Q: What does HISS give for IrMo (P4/mmm)?
A: The D(E) averaged from about 0.2 eV below to about 0.2 eV above E$_F$ is 0.332 states/eV per atom and the mean Fermi velocity ⟨v$_F$⟩ is 10.14 10⁵ m/s.

Q: What does OFR2 give for NbTaGe (Fmmm) (+2% [001] uniaxial strain)?
A: The D(E) averaged from about 0.2 eV below to about 0.2 eV above E$_F$ is 0.682 states/eV per atom, the E$_{strain}$ is 4.728 meV/atom and the uniaxial stress σ (positive in tension) is 4.864 GPa.

Task: estimate the r2SCAN+D3(BJ)-ATM+SOC result for SrCaAu2Zn2 (P-3m1).
Answer: D(E) averaged from about 0.2 eV below to about 0.2 eV above E$_F$ 0.537 states/eV per atom

Task: estimate the HSE12s result for Al$_3$CoSc$_3$Ge$_2$ (P-62m).
Answer: D(E) averaged from about 0.2 eV below to about 0.2 eV above E$_F$ 0.220 states/eV per atom